Calculated properties

TiTaFeCoAs2 (Pmn21) | r2SCAN, under hydrostatic pressure | bulk modulus under hydrostatic pressure 193 GPa
cubic ordered Mg0.75Zn0.25O (Pm-3m) | r2SCAN, under hydrostatic pressure | bulk modulus under hydrostatic pressure 173 GPa
rhombohedral BiAl(BO3)2 (R-3c) | r2SCAN, under hydrostatic pressure | bulk modulus under hydrostatic pressure 165 GPa